H interstitial in amorphous In-Ga-Zn-O (In:Ga:Zn = 3:1:2), model 5 (168 atoms/cell), Fermi level at EC, reservoir ½H2 by DFT-r2SCAN (remark: a learned potential made the glass; the activation energy is too high, to judge by measurements) -> lowest formation energy plus long-range migration barrier (charge +1) -0.18 eV
H_i in low-density a-InGaZnO4 (ρ = 4.75 g/cm³), model 1 (168 atoms/cell), Fermi level at EC, reservoir ½H2 by HSE06 (relaxed in HSE06) (remark: a learned potential made the glass; the activation energy is too high, to judge by measurements) -> lowest formation energy plus long-range migration barrier (charge +1) 0.50 eV